[RPBE-D3//r²SCAN+rVV10] PhSH adsorbed on α-cristobalite SiO2(101) with 2.4 OSiMe3 and 2.4 OH per nm², coverage 0.61 per nm², intact (remark: not checked against measurements; distant slab atoms move, so it may depend on the cell's size; one of several forms of this termination): E_slab+ads − E_slab − E_ads,free = -0.59 eV